First-principles data

| Compound | Case | Theory | Remark | Result |
|---|---|---|---|---|
| wurtzite-type Al$_{0.67}$Sc$_{0.33}$N with calcium substituted on 8.33% and titanium on 8.33% of the cation sites | stress-free, one quasi-random Al24Sc16Ti4Ca4N48 cell | r²SCAN+rVV10 | - | average Bader charge per Al atom 2.49 e; average Bader charge per Sc atom 1.88 e; average Bader charge per Ti atom 2.02 e; average Bader charge per Ca atom 1.43 e; average Bader charge per N atom -2.16 e |
| Al/P co-substituted Hf$_{0.5}$Zr$_{0.5}$O$_2$ (monoclinic, P21/c) with cation fractions of 6.25% and 6.25%, respectively | stress-free, one quasi-random Hf14Zr14Al2P2O64 cell | r²SCAN+rVV10 | a more distorted form of the stress-free monoclinic phase is lower | average Bader charge per Al atom 2.59 e; average Bader charge per Hf atom 2.72 e; average Bader charge per Zr atom 2.68 e; average Bader charge per P atom 3.87 e; average Bader charge per O atom -1.38 e |